compound, symmetry, case, theory, remark, result
adsorbed Ru(c-CCHCHCHCH)(C2H5)(CO)2 on Ru(10-11), -, -, rev-vdW-DF2, "a ligand is bound by another atom than usual; a pose with a barely broken bond is lower; some starts fell apart, so it may be short-lived", shortest bond from adsorbate Ru to surface Ru 2.59 Å; shortest bond from adsorbate C to surface Ru 2.04 Å; shortest bond from adsorbate O to surface Ru 2.37 Å; longest Ru-C bond length within the adsorbate 2.09 Å; longest C-C bond length within the adsorbate 1.52 Å; Ru-O bond length within the adsorbate 2.26 Å
dissociative ionization of gaseous HfCl(NH2)2 into Hf(NH2)2 + Cl⁺ + 2 e⁻ by electron impact, -, -, CCSD(T)//ωB97X-D3(BJ), not checked against measurements; the spin-orbit correction may lower a closed shell slightly too much, thermochemical threshold energy at 0 K 17.96 eV
TiIrSi, Pnma, "r2SCAN structure, axes b < a < c", LAK, -, ballistic conductance per area (across the (001) plane) 0.440 ×10¹⁵ S/m²; ballistic conductance per area (across the (100) plane) 0.362 ×10¹⁵ S/m²; ballistic conductance per area (across the (010) plane) 0.449 ×10¹⁵ S/m²; ballistic conductance per area (across the (110) plane) 0.406 ×10¹⁵ S/m²; ballistic conductance per area (across the (101) plane) 0.421 ×10¹⁵ S/m²; ballistic conductance per area (across the (011) plane) 0.447 ×10¹⁵ S/m²
the aqueous cleavage of the Sn-O bond of Sn(OH)3-OSn(OH)3 (a cluster model of SnO2) by two HF, -, "3 further explicit waters, etchant at 1 mol/L, its parts already together, a path on which the metal first binds the new group", ωB97M-V/C-PCM//B3LYP-D4, "this method missed its lab check; the metal has fewer neighbors than in many solids, so may react far more easily than its film; the metal may hold too few waters; ωB97M-V's barriers on metals are below measured ones; forms with a further bridge, which can be much lower, were left out", "Gibbs energy barrier at 25 °C (largest rise from the reactants or any minimum reached first) 74.7 kJ/mol; log10 of the Eyring rate per bond in s⁻¹ (25 °C, 1 mol/L of preassociated etchant) -0.3"
gas-phase ion-pair formation e⁻ + As(vinyl)3 → As(vinyl)2⁺ + C2H3⁻ + e⁻, -, -, B2GP-PLYP-D3(BJ)//ωB97X-D3(BJ), not checked against measurements, thermochemical threshold energy at 0 K 9.56 eV
amorphous MoO3 with 4.1 OH per nm² (a model of molybdenum's native oxide), -, "tetrakis(dimethylamido)hafnium adsorbed on a full inhibitor layer of acetic acid (bound by AcOH + OH* → C2H3O2* + H2O; 4.1 per nm²), 1.46 nm² cell", r²SCAN+rVV10, includes a rearrangement of the surface; one patch of a glass that a learned potential made; the reference layer relaxed to a lower form, shortest distance from the molecule's Hf to an inhibitor's O 2.19 Å; height of the precursor's Hf above the undisturbed layer's top heavy atom 0.8 Å; net Bader charge of the adsorbed molecule 0.87 e
atomic F adsorbed on amorphous SiO2 with 4.1 Si-CH3 per nm², -, "coverage 0.69 per nm², reacted: on 1 Si, CH3 came loose from the slab, and in the surface 1 Si-C bond opened", ωB97M-V//r²SCAN+rVV10, "not checked against measurements; one small patch, and a learned potential made the glass; other products may be lower", reactive adsorption energy from the gas (negative if exothermic) -3.04 eV
hydroxyl-terminated wurtzite ZnO(0001) with bridging OH at a surface density of 5.6 nm⁻², -, "C atom (in C2H5O3Zn; bonded to 2 H, O and C) of the adsorbed product of the step O-ZnEt* + O3 → O-Zn(OOOEt)* (earlier: ZnEt2 binds at O-H and loses Et as C2H6), coverage 0.92 per nm²", PBEsol ΔSCF on r²SCAN+rVV10 geometries, "its lab check passed, but had no case like this; the slab has an unscreened polarization field; the slab's own field lowers the top's lines by roughly 0.2 eV against the substrate's; the product may have lower forms", "core-level C 1s binding energy (from the vacuum level of the adsorbate-free surface, calibrated to one measured line) 289.71 eV"
GaP, -, "O incorporated on the P sublattice, charge +1, no free-carrier scattering, 1e20 defects/cm³", HSE06 (partly with r²SCAN force constants) + T-matrix and Boltzmann transport, the same calculation in r2SCAN missed its lab check on dopants that give free carriers; the defect's scattering is probably a little low, lattice thermal conductivity at 200 K 51.2 W/(m K); lattice thermal conductivity at 400 K 29.4 W/(m K); lattice thermal conductivity at 600 K 21.2 W/(m K)
beta-Ga2O3, C2/m, "complex formed by Mg incorporated on the Ga sublattice and H at an interstitial site, charge +1, spin 1/2, on the Ga site with 6 O at a mean 2.00 Å, about C1 symmetry, nucleus: O with 3 Ga at 1.84 to 1.97 Å, 3.04 Å from the atom with the most spin", HSE06, -, net p spin on the atom (in its PAW sphere) 0.020 electrons
Pd5GaAs, P4/mmm, r2SCAN structure, r²SCAN with spin–orbit coupling, -, mean Fermi velocity 7.13 ×10⁵ m/s
Ir(MeCp)(chd) adsorbed on Ir(111) precovered with 1.2 (MeCp) per nm², -, "1.61 nm² cell, chd: 1,3-cyclohexadiene", rev-vdW-DF2, -, net Bader charge on the adsorbate -0.03 e; work function change on adsorption -0.09 eV; highest harmonic wavenumber of the adsorbate 3152 cm-1